Calculations on the point defect As_S (site 4 of 5) in ordered ZrSnS₂.₅Se₁.₅ in P3m1 (1 in 20) with rVV10 yield a substitution energy of 2.65 eV.
Calculations on Si substituting for Sb (site 1 of 3) in Sr2Ni3AuSb4 in C222 (1 in 12) with DFT (r2SCAN) yield a substitution energy of 0.23 eV.
Calculations on the point defect In_Mg in magnesium metagermanate ilmenite (1 in 8) with hybrid DFT (HSE06) (remark: doubtful: it includes the strain energy of another functional's geometry) yield a substitution energy of 5.86 eV.
Calculations on Cd substituting for In in Y6RuIn2 in P31m (1 in 6) with r2SCAN+SOC (remark: doubtful: it includes the strain energy of another functional's geometry) yield a substitution energy of 0.74 eV.
With hybrid DFT (HSE06), we obtain for the point defect Ag_Au (next to 6 Bi and 2 Cu) in Au₂Cu₄Sn₃Bi₃ in P3m1 (1 in 6) (remark: doubtful: it includes the strain energy of another functional's geometry) a substitution energy of 0.30 eV.
Calculations on Cd substituting for In in HgIn2PbCl4 in C2/m (1 in 6) with hybrid DFT (HSE06) (remark: doubtful: it relaxed to a cell whose proportions differ from the given one's by over 8%) yield a substitution energy of 0.84 eV.
With HSE06+D3(BJ), we obtain for the point defect Ta_Hf in HfTe₂ (hafnium ditelluride) in P6₃mc (1 in 8) (remark: doubtful) a substitution energy of 1.95 eV.
Calculations on the point defect Hf_Sc (6-fold site) in Sc₂CoSiGe in C2/m (1 in 12) with rMS-RPBEl (remark: doubtful: it includes the strain energy of another functional's geometry) yield a substitution energy of 0.26 eV.
With DFT (LDA), we obtain for Ni substituting for Sn in α-Sn in Fd-3m (1 in 32) (remark: doubtful) a substitution energy of 1.73 eV.
Calculations on the point defect Ta_Ti in TiMo₂Si₂C₅ in R3m (1 in 4) with hybrid DFT (HSE06) (remark: doubtful: it includes the strain energy of another functional's geometry) yield a substitution energy of 0.41 eV.
Calculations on Cd substituting for Mo in β-MoGe2 in I4/mmm (1 in 9) with SevenNet-0 (machine-learned potential) yield a substitution energy of 2.22 eV.
With r2SCAN+rVV10, we obtain for As substituting for Se in RbFeSe2 in C2/c (1 in 16) (remark: doubtful: it includes the strain energy of another functional's geometry) a substitution energy of 1.92 eV.